First-principles data

- Na2TlInBr4 (space group P2/m): MACE-MPA-0 (machine-learned potential) (remark: without LO-TO splitting) highest optical phonon frequency at Γ 141 1/cm
- AlGa6N7 (space group R3m): DFT (r2SCAN) (remark: without LO-TO splitting) highest optical phonon frequency at Γ 805 1/cm
- LiScNiSi (space group F-43m), +1.2% biaxial strain in the (001) plane: Hartree-Fock (remark: without LO-TO splitting) highest optical phonon frequency at Γ 430 1/cm
- ferroelectric LiTaO3 (space group R3c), -1.5% uniaxial strain along [0001]: DFT (r2SCAN) (remark: without LO-TO splitting) highest optical phonon frequency at Γ 923 1/cm
- GaTi2C (space group R3m): DFT (r2SCAN) (remark: without LO-TO splitting) highest optical phonon frequency at Γ 652 1/cm
- PbMnTi (space group P63/mmc): DFT (r2SCAN) (remark: doubtful; without LO-TO splitting) highest optical phonon frequency at Γ 203 1/cm
- V3Ta3CN2 (space group P3m1): PET-OMAD-S (machine-learned potential) (remark: without LO-TO splitting) highest optical phonon frequency at Γ 685 1/cm
- Ni2YGe (space group P63/mmc): DFT-PBEsol (remark: without LO-TO splitting) highest optical phonon frequency at Γ 260 1/cm
- BeHg4Se2Te3 (space group Imm2): DFT (r2SCAN) (remark: without LO-TO splitting) highest optical phonon frequency at Γ 415 1/cm
- PbSi4C (space group Imm2), ε_[010] = -3.6%, uniaxial: PET-OMat-S (machine-learned potential) (remark: without LO-TO splitting) highest optical phonon frequency at Γ 553 1/cm
- Ca6Al2O (space group C2/m): DFT-PBEsol (remark: without LO-TO splitting) highest optical phonon frequency at Γ 358 1/cm
- Fr2TlScCl6 (space group Fm-3m): PBEsol+SOC (remark: without LO-TO splitting) highest optical phonon frequency at Γ 289 1/cm